## wurtzite Al0.75Sc0.25N with oxygen substituted on 6.25% of anion sites and a compensating cation-vacancy concentration of 2.08% of cation sites, 0 GPa, Al35Sc12N45O3 quasirandom supercell, single configuration, one polar domain
DFT-r2SCAN results
remark: not checked against measurements
piezoelectric stress constant e33: 1.97 C/m2
piezoelectric stress constant e31: -0.64 C/m2
piezoelectric stress constant e15: -0.25 C/m2
effective thin-film piezoelectric coefficient e31,f: -1.56 C/m2

## SiH2I adsorbed on Si-terminated PtSi(011) (axes b < a < c) precovered with 3.8 CH2CHCH2 per nm², slab area 1.58 × 10⁻¹⁴ cm² per cell
rev-vdW-DF2 results
remark: this method missed its lab check on clean surfaces
formation energy taking SiH4(g), HI(g) and H2(g) as reference states: -1.30 eV
change in adsorption energy relative to the clean surface (positive = weaker binding): 0.49 eV

## interstitial H in amorphous In-Ga oxide (In:Ga = 1:2), 180-atom sample no. 4
HSE06 (relaxed in HSE06) + transition-state theory with r2SCAN prefactors results
remark: a learned potential made the glass; the activation energy is too high, to judge by measurements
E_a(D) of the defect (q = +1, 100–400 °C): 1.49 eV
log D_0 (base 10, D_0 in cm²/s) from the Arrhenius relation D = D_0 exp(-E_a/kT), q = +1, 100 to 400 °C: -1.8

## monoclinic polymorph of HfO2 (P21/c) with 75% overall cation-site Zr occupancy built up by filling adjacent cation layers in turn parallel to the bc plane of the polar phase, relaxed lattice, Zr24Hf8O64 simulation cell
DFT (LDA) results
mean strain-clamped static permittivity, electronic plus ionic: 19.0
minimum principal static dielectric constant (clamped, constant strain): 15.5
intermediate principal static dielectric constant at constant strain: 19.7
ε_max^S (static, largest principal value): 21.8

## gaseous TiBr2, name: titanium dibromide
r2SCAN-D4//ωB97X-D3(BJ) results
remark: not checked against measurements
adiabatic ionization energy: 7.81 eV
vertical first electron affinity: 1.22 eV

## adsorbed CH4 on a dried amorphous SiO2 surface having strained, exposed Si atoms and 1.4 free OH groups per nm², 0.69 intact molecules per nm²
rev-vdW-DF2//r2SCAN+rVV10 results
remark: the same calculation in r2SCAN+rVV10 missed its lab check; one small patch, and a learned potential made the glass; the surface is metastable, as it has a lower form
adsorption energy (negative if bound): -0.23 eV

## amorphous multicomponent oxide with In, Ga and Zn cations in a mole ratio of 2:1:3, Zn atom (bonded to 4 O; 3.89 Å from the defect) at interstitial H (charge +1; as a hydroxyl; nearest metals In at 2.3 Å, Zn at 2.5 Å, In at 2.6 Å, Zn at 3.0 Å and In at 3.1 Å)
DFT-r2SCAN results
remark: not checked against measurements; a learned potential made the glass; without the cell's charged background, about 0.2 eV higher per unit of positive charge; with the core hole its sign may differ
initial-state contribution to the Zn 1s binding energy shift from the average over Zn atoms in the defect-free film: 0.03 eV
defect-induced initial-state shift in the Zn 1s binding energy of the same atom: 0.07 eV

## cyclo[C(CHC)CCHCHCH]* + O* → cyclo[C(CHC)CCCHCH]* + OH* on Rh(211)
harmonic transition-state theory on RPBE//rev-vdW-DF2 results
200 °C forward rate constant per site at unit coverages, log10(k/s⁻¹): -4.5
300 °C forward rate constant per site at unit coverages, log10(k/s⁻¹): -1.5
400 °C forward rate constant per site at unit coverages, log10(k/s⁻¹): 0.7
300 °C reverse rate constant per site at unit coverages, log10(k/s⁻¹): -1.8

## ZnO, Au at the Zn position (Au(Zn)), charge 0, spin 1/2, about Cs symmetry, nucleus: O with 3 Zn at 1.94 to 2.02 Å and 1 Au at 2.04 Å, 2.04 Å from the atom with the most spin, mean of 2 alike
DFT-HSE06 results
smallest-magnitude principal value of the ¹⁷O hyperfine tensor: 3.85 MHz
intermediate-magnitude principal value of the ¹⁷O hyperfine tensor: 5.27 MHz
¹⁷O A-tensor eigenvalue of largest magnitude: -43.1 MHz
core-polarization contribution to the ¹⁷O isotropic hyperfine coupling constant: 12.5 MHz

## elementary step CH3CCH* + * → CH3CC* + H* on tetragonal MoSi2(112) with Si termination
r2SCAN+rVV10//rev-vdW-DF2 results
remark: the same calculation in rev-vdW-DF2 missed its lab check
intrinsic activation energy of the surface step, from the adsorbed reactant: 0.95 eV
transition-state level on the energy profile, with the gas-phase reactant as zero: -1.39 eV

## isolated system of one neutral beryllium atom and one neutral silicon atom, lowest-lying state found, taken as positive with the positive pole at Si
scalar-relativistic r2SCAN results
dipole moment at R = 1.2 Å: -0.53 D
dipole moment at R = 1.3 Å: -1.07 D
dipole moment at R = 1.4 Å: -1.46 D
dipole moment at R = 1.5 Å: -1.70 D
dipole moment at R = 1.6 Å: -1.85 D
dipole moment at R = 1.8 Å: -1.99 D

## Si(100)-(2×1) passivated with one H per dimer atom (two per dimer), etch step F2(g) → F (on a further Si and a further Si) + F (on its neighbour Si), with the surface's Si-Si parted (the first reaction of F2 near the Ge-Si back bond of (*Si)2(*SiH)GeH; Ge in place of the reacting Si atom), periodic surface cell, 1.18 nm² in area
RPBE//r2SCAN+rVV10 results
remark: not checked against measurements
ΔE_rxn (separated reactants → product): -4.67 eV

## wet-etch step in which aqueous F⁻ breaks the Ge-H bond of the germanium model cluster Ge(GeH3)F2-H, with 3 extra explicit water molecules and 1 M etchant, via an associative route
LC-ωPBE-D3(BJ)/SMD//B3LYP-D4 results
remark: this method missed its lab check; ωB97M-V's barriers for Ge and SiGe are far above those from measured etch rates
overall free-energy barrier ΔG‡ (25 °C, largest climb from the reactants or any earlier minimum): 148.5 kJ mol⁻¹
per-bond log10 TST rate (rate in s⁻¹) for 1 M etchant at T = 25 °C: -13.2

## amorphous In-Ga-O with In:Ga = 1:1, O atom (bonded to 2 In and 1 Ga; 3.51 Å from the defect) at an O vacancy (charge +2; the missing O was bonded to 2 In and 1 Ga; nearest metals In at 2.2 Å, In at 2.4 Å, Ga at 2.8 Å, Ga at 3.1 Å and Ga at 3.4 Å)
HSE06 on r2SCAN geometries results
remark: such values missed their lab check; a learned potential made the glass; includes a lasting rearrangement of the glass
¹⁷O quadrupolar coupling constant C_Q: 5.98 MHz

## gas-phase dissociation Ti(SMe)4⁻ → Ti(SMe)3 + SMe⁻
ωB97M-V//ωB97X-D3(BJ) results
remark: not checked against measurements
ΔE of dissociation at 0 K: 3.23 eV

## clean ruthenium (0001) surface, reaction RuCpEt(CO)2 → C9H9O2Ru* + H* (by C-H scission; RuCpEt(CO)2 = dicarbonyl(cyclopentadienyl)(ethyl)ruthenium) at a full inhibitor layer of acetylacetone (enol) (bound by Hacac → C5H7O2* + ½ H2; 2.5 per nm²), 1.57 nm² surface unit cell, gas-phase pressure of 10 Pa
transition-state theory on rev-vdW-DF2//r2SCAN+rVV10 results
remark: not checked against measurements; the inhibitors move aside, over an unknown barrier; with estimated vibrations
E_a(from adsorbed state, 250 °C) in the Arrhenius rate law: 1.13 eV
log k (base 10, k in s⁻¹) for the surface reaction from the adsorbed state at 250 °C: 0.1
decadic logarithm of the reverse reaction rate constant, k in s⁻¹, at 250 °C: 7.2
log10 of the reaction probability per impingement at T = 250 °C: -12.3